Simulation summary

Calculations on ZnPdRhHf (space group I-4m2) with r2SCAN yield a density of states within about 0.2 eV of the Fermi level of 0.297 states/eV per atom, a mean Fermi velocity of 6.826 10⁵ m/s, a Drude plasma energy (mean over directions) of 5.020 eV, a Drude plasma energy (in the basal plane) of 2.880 eV, a Drude plasma energy (along c) of 7.682 eV and a resistivity times mean free path, ρλ (mean over directions) of 14.17 10⁻¹⁶ Ω m².
With vdW-DF-cx, we obtain for Ti3N4 (space group R-3m) a volume of 9.9 Å³ per atom.
Calculations on AlBN₂ (space group Pmn2₁) (under 16 GPa pressure) with PBEsol yield a volume of 7.6 Å³ per atom.
Calculations on IrTi₃ (space group Cmcm) with optPBE-vdW yield a density of states within about 0.2 eV of the Fermi level of 1.003 states/eV per atom.
Calculations on Al₃InAs₃P (space group Pm) with HSE06 yield a calculated band gap of 1.77 eV.
Calculations on TiZrC₂ (space group P4/mmm) with PBEsol yield a resistivity from phonons at 300 K (in the basal plane) of 20.83 μΩ cm, a resistivity from phonons at 300 K (along c) of 20.57 μΩ cm, an electron-phonon coupling constant λ of 0.239 and an electrons' mean free path at 300 K of 14.27 nm.
With PBEsol, we obtain for Zn₂KRbSb₂ (space group P-3m1) a bulk modulus of 29 GPa.
With PBEsol, we obtain for Zn₃MgHg₂S₆ (space group Cm) ([001], [010] shear strain component = +2.25%) (remark: without LO-TO splitting) a top optical phonon of 356 cm⁻¹.
With PET-OMat-S+D3(BJ) (machine-learned potential), we obtain for HfSe₂ (space group R-3m) (under 1 GPa pressure) a volume of 24.2 Å³ per atom.
With PBEsol, we obtain for Hg₃Cd₃Se₂Te₄ (space group Cm) (+1.2% uniaxial strain parallel to [010]) an energy relative to the unstrained cell of 0.563 meV/atom and a uniaxial stress, positive in tension of 0.441 GPa.
With OFR2, we obtain for IrFeSrSe₆ (space group P312) a density of states within about 0.2 eV of the Fermi level of 0.451 states/eV per atom, a spin polarisation near the Fermi level of 34.15 % and a largest spin moment on one atom of 1.621 μB.
Calculations on MgBeSbH (space group P3m1) with MACE-MPA-0 (machine-learned potential) (remark: without LO-TO splitting) yield a top optical phonon of 1634 cm⁻¹.